compound	symmetry	system	method	remark	result
TiAu4	C2/m	-	r2SCAN+rVV10	-	density of states N(E) averaged over approximately EF ± 0.4 eV 0.666 states/eV per atom
Si4C	C2/m	neutral Si vacancy (site 3 of 4), 30-atom cell	r2SCAN	-	density of states N(E) averaged over approximately EF ± 0.4 eV 0.172 states/eV per atom
YbAgBi	P63mc	As substituting for Bi, 1 in 12	HSE12	doubtful	density of states N(E) averaged over approximately EF ± 0.4 eV 0.027 states/eV per atom
Ga4N3As	#6	-	HSE06	-	density of states N(E) averaged over approximately EF ± 0.4 eV 0.031 states/eV per atom
CaMg6Y intermetallic	#123	neutral Y-on-Ca antisite, 32-atom cell	r2SCAN	-	density of states N(E) averaged over approximately EF ± 0.4 eV 0.721 states/eV per atom
Ti2CoNi2Si4 (titanium cobalt nickel silicide)	#164	-	LDA	-	density of states N(E) averaged over approximately EF ± 0.4 eV 0.480 states/eV per atom
HfTiN2 (hafnium titanium nitride)	#194	neutral Hf-on-Ti antisite, 32-atom cell	MS-PBEl	-	density of states N(E) averaged over approximately EF ± 0.4 eV 0.128 states/eV per atom
YCoAl5 intermetallic	#123	Cd incorporated on the Al sublattice (12-fold site), 1 in 20	WC	doubtful: the k-mesh, or the interpolation on it, may be too coarse	density of states N(E) averaged over approximately EF ± 0.4 eV 0.302 states/eV per atom
Sc4Ir3Ni intermetallic	#139	Fe incorporated on the Ir sublattice (site 1 of 2), 1 in 12	r2SCAN	-	density of states N(E) averaged over approximately EF ± 0.4 eV 0.404 states/eV per atom
SrPdZnGa2 intermetallic	#119	neutral Zn-on-Pd antisite, 25-atom cell	PBEsol	-	density of states N(E) averaged over approximately EF ± 0.4 eV 0.469 states/eV per atom
CaPd7	Fm-3m	Au substituting for Pd (next to 12 Pd), 1 in 28	r2SCAN+rVV10	-	density of states N(E) averaged over approximately EF ± 0.4 eV 1.068 states/eV per atom
Mg2TiGa intermetallic	#123	Mo incorporated on the Ti sublattice, 1 in 8	HSE12	-	density of states N(E) averaged over approximately EF ± 0.4 eV 0.330 states/eV per atom
HfW11Mo9C21 (hafnium tungsten molybdenum carbide)	#157	-	vdW-DF3-opt2	-	density of states N(E) averaged over approximately EF ± 0.4 eV 0.252 states/eV per atom
layered perovskite Sr2VO4	-	Mg incorporated on the vanadium sublattice, 1 in 5	HSE06	doubtful: the cell isn't fully relaxed	density of states N(E) averaged over approximately EF ± 0.4 eV 0.039 states/eV per atom; spin polarisation near the Fermi level 99.95 %; total spin magnetic moment of the cell 2 μ_B; maximum local spin moment 0.440 μ_B
MnZn4Ga8	Immm	-	r2SCAN	-	density of states N(E) averaged over approximately EF ± 0.4 eV 0.372 states/eV per atom; spin polarisation near the Fermi level -22.07 %; maximum local spin moment 3.280 μ_B
B20 NiSi	P213	Pb substituting for Ni, 25% Pb	HSEsol	-	density of states N(E) averaged over approximately EF ± 0.4 eV 0.383 states/eV per atom